* hexagonal ZrMn6AlSn5 [P-6m2]: r2SCAN C11 141 GPa, C12 30.6 GPa, C13 32.4 GPa, C33 180 GPa, C44 57.6 GPa
* triclinic C32H30O8S2 [P-1]: r²SCAN+rVV10 theoretical direct band gap 0.74 eV
* orthorhombic CuInZrTe3 [Pnma]: r²SCAN+rVV10 Fermi-level density of states 0.025 per eV per atom
* rhombohedral Cs2LaCu3F12 [R-3m]: r2SCAN net magnetization 0.16 T, degree of spin polarisation at the Fermi energy -100 %